Calculated properties

Au$_{6}$NiZn$_{3}$ (#11) by r2SCAN meta-GGA -> plasma frequency ω$_{p}$ 5.74 eV, root mean square (RMS) electron velocity on the Fermi surface 7.47 ×10⁵ m/s, bulk resistivity × electron mean free path 11.7 ×10⁻¹⁶ Ω m², lowest plasma frequency ω$_{p}$ 5.01 eV, maximum plasma frequency 6.68 eV, figure of merit ρλ along the optimal transport axis 8.93 ×10⁻¹⁶ Ω m²
Ir$_{3}$Mn$_{2}$Rh$_{3}$ (#47) by r2SCAN meta-GGA -> plasma frequency ω$_{p}$ 4.49 eV, root mean square (RMS) electron velocity on the Fermi surface 3.41 ×10⁵ m/s, bulk resistivity × electron mean free path 9.11 ×10⁻¹⁶ Ω m², lowest plasma frequency ω$_{p}$ 4.16 eV, maximum plasma frequency 4.65 eV, figure of merit ρλ along the optimal transport axis 8.53 ×10⁻¹⁶ Ω m²
LaPd4Zn8 (I4/mmm) by r2SCAN meta-GGA -> plasma frequency ω$_{p}$ 4.81 eV, root mean square (RMS) electron velocity on the Fermi surface 5.61 ×10⁵ m/s, bulk resistivity × electron mean free path 12.9 ×10⁻¹⁶ Ω m², lowest plasma frequency ω$_{p}$ 3.36 eV, maximum plasma frequency 5.39 eV, figure of merit ρλ along the optimal transport axis 10.7 ×10⁻¹⁶ Ω m²
CuSc$_{5}$Se$_{4}$ (#87) by r2SCAN meta-GGA -> plasma frequency ω$_{p}$ 1.95 eV, root mean square (RMS) electron velocity on the Fermi surface 3.09 ×10⁵ m/s, bulk resistivity × electron mean free path 42.4 ×10⁻¹⁶ Ω m², lowest plasma frequency ω$_{p}$ 1.61 eV, maximum plasma frequency 2.10 eV, figure of merit ρλ along the optimal transport axis 37.8 ×10⁻¹⁶ Ω m²